compound & symmetry & case & method & remark & result \\
\hline
alpha-Al2O3 & R-3c & Ca on Al's site next to Mg on Al's site, in its lowest form at each charge & DD-r²SCAN & not checked against measurements & V_rel (q = 0) 17.6 Å^3; rate of change of formation energy with (001) in-plane biaxial tensile strain at charge 0 -507 meV/%; rate of change of the formation energy with uniaxial-stress tensile strain along [100], q = 0, lowest value over orientations -240 meV/%; rate of change of the formation energy with uniaxial-stress tensile strain along [100], q = 0, highest value over orientations -130 meV/% \\
4H-SiC & P63mc & S on C's site next to a vacancy of Si, in its lowest form at each charge & r²SCAN & the spin is unsure; not checked against measurements & defect relaxation volume in charge state +1 at E_F = E_VBM 8.4 Å^3; relaxation volume in charge state +1 with the Fermi level at the conduction band minimum 8.7 Å^3; slope of defect formation energy vs. (001) biaxial tensile strain, charge state +1, Fermi level at VBM -229 meV/%; dE_f/dε for uniaxial stress ∥ [100] (ε > 0 in tension, q = +1, E_F = E_VBM, min. over orientations) -116 meV/%; maximum strain derivative of the defect formation energy over orientations, uniaxial tension along [100], charge state +1, Fermi level at the VBM -79 meV/% \\